Calculated properties

Formula  System  Method  Remark  Site-averaged Zr polar displacement δa [Å]  Average polar shift of Zr in the b direction [Å]  Mean polar displacement Δ_Zr along c [Å]
perovskite SrZrO3 with 2 interstitial H and 1 Sr vacancy in 8 formula units  lowest arrangement found, stress-free, space group Pm, pseudocubic axes a ≤ b ≤ c  LDA  not checked against measurements; includes local shifts around the defects  0.057  0.000  0.017